Calculated properties

1. Nb4 cluster on freestanding monolayer MoS2 with one in 16 top S atoms missing, most stable configuration found, no reaction with the surface: r2SCAN+rVV10 (remark: this method missed its lab check; rests on an intact structure that is metastable against reacting with the surface; the flat form isn't level) energy per atom relative to the bulk metal 1.85 eV, average energy per atom needed to remove all atoms of the cluster from the surface to vacuum as free atoms 4.91 eV
2. BAs (F-43m) with Zn on 1.56% of the B sites (5.7×10²⁰ cm⁻³), periodic array of neutral dopants, at the undoped r2SCAN lattice, no spin-orbit coupling: TASK on r2SCAN geometries (remark: the same calculation in HSE06 missed its lab check) m*_h,opt 0.319 m_0, intraband plasma frequency 1.57 eV
3. monoclinic ZrO2 in P21/c, La on Zr's site next to N on O's site, charge +1, spin 1/2, on the O site with 3 Zr at a mean 2.09 Å, about C1 symmetry, nucleus: Zr with 7 O at 2.06 to 2.33 Å, 3.22 Å from the atom with the most spin: DD-PBE0 on HSE06 geometries quadrupole interaction constant eQV_zz/h for zirconium-91 -50.3 MHz, N↑ − N↓ in the atom's Voronoi cell 0.007 electrons
4. wurtzite GaN in P63mc, Zn on Ga's site next to Zn on Ga's site, in its lowest form at each charge: DFT-HSE06 (remark: it may have changed its form; not checked against measurements) (0/-1) charge transition level above the VBM at +2% biaxial strain in the (001) plane 0.253 eV
5. BF3 adsorbed on amorphous HfO2 (F: 6.7 nm⁻²), coverage 0.84 × 10¹⁴ cm⁻², molecular state: ωB97M-V//r2SCAN+rVV10 (remark: not checked against measurements; one small patch, and a learned potential made the glass; the surface is metastable, as it has a lower form) adsorbate binding energy E_b (more negative = stronger binding) -1.64 eV
6. As2GaIn, knocked-on gallium atom, single 13.1 eV PKA trajectory in CuAu-ordered zinc blende, 144-atom cell, T = 0 K, struck atom bonded to 4 As, kicked about 3° off [111] and 5° from the nearest bond, line passing 0.2 Å from the As atom 2.5 Å ahead: DFT-r2SCAN (remark: not checked against measurements) trajectory's peak potential energy above that of the defect-free crystal 10.21 eV
7. vacuum-separated Hf0.5Zr0.5O2 (111) slab containing 10 cation planes and constructed from the non-centrosymmetric orthorhombic structure (space group Pca2_1), spontaneous polarization along c, Hf/Zr/Hf/Zr plane sequence, 4 H2O/45 Å² adsorbed on each face, 1 H⁺/45 Å² shifted from the + face to the − face: r2SCAN+rVV10 (remark: not checked against measurements) polar displacement ratio u_mid/u_bulk (mid-film component along u_bulk) 104 %, magnitude of the in-plane cation off-centering relative to the anions at the slab center 0.244 Å, cation off-centering with respect to the anion sublattice in the middle of the film, toward the positive face 0.177 Å
8. sublimation Al2(C11H21N3Si2)2(Me)2(s) → Al2(C11H21N3Si2)2(Me)2(g) (C11H21N3Si2 has SMILES C[Si](C)(C)N=c1cccc([N-][Si](C)(C)C)[n-]1), molecular crystal, space group P21/c, Z = 4 in the primitive cell: PBE0-D4//rev-vdW-DF2 (remark: the same calculation in rev-vdW-DF2 missed its lab check on differences between like compounds) electronic sublimation energy (no vibrational corrections) 140.7 kJ/mol, ΔH_sub(298 K) estimated as ΔE_static − 2RT 135.7 kJ/mol, D4 dispersion correction to the static sublimation energy 173.2 kJ/mol
9. reaction Ru(PhEt)(chd)* + O* → Ru(PhEt)* + cyclo[CH(O)CH2CH2CHCHCH]* on Ru(10-11), PhEt: ethylbenzene, chd: 1,3-cyclohexadiene: harmonic transition-state theory on rev-vdW-DF2 (remark: this method missed its lab check on barriers; a lower path, on which other bonds change too, may exist; the path's real top is probably higher; only an estimate, as no saddle converged) log₁₀(k_−1/s⁻¹), reverse step, per site with θ = 1 for each reacting adsorbate, T = 300 °C -42.9
10. Al(CH3)2BrCl adsorbate on D0₂₃-type ZrAl3(110), Al termination: optB88-vdW//rev-vdW-DF2 (remark: the same calculation in rev-vdW-DF2 missed its lab check) reaction energy of formation from solid aluminum and the gases HBr, CH4, HCl and H2 -3.15 eV
11. amorphous oxide of In and Zn in the atomic ratio 1:2, O atom (bonded to 2 In and 1 Zn; 2.59 Å from the defect) at an O vacancy holding one H (charge -1; as H on metal; the missing O was bonded to 3 In and 1 Zn; nearest metals In at 2.2 Å, In at 2.2 Å, Zn at 2.3 Å, In at 2.3 Å and In at 3.1 Å): DFT-r2SCAN (remark: such values missed their lab check; a learned potential made the glass; it may ionize in a larger cell; metals trap two of the electrons, and in HSE06 such forms are almost never as stable as charge +1) ¹⁷O C_Q 4.89 MHz, EFG tensor asymmetry 0.40
12. adsorbed Pt5 cluster on otherwise adsorbate-free wurtzite ZnO(10-10), most stable configuration found, no reaction with the surface: rev-vdW-DF2 (remark: the same calculation in r2SCAN+rVV10 missed its lab check; the intact adatom is only metastable) E_b = [n E_adatom/slab − E_cluster/slab − (n − 1) E_slab]/n 1.34 eV